Simulation summary

Formula  Space group  Functional  Remark  Mixing energy relative to CsPbCl3 and CsSnCl3 in the Pm-3m structure [meV/atom]
Cs2SnPbCl6  #123  PBEsol+D3(BJ)  doubtful: it includes the strain energy of another functional's geometry  1.120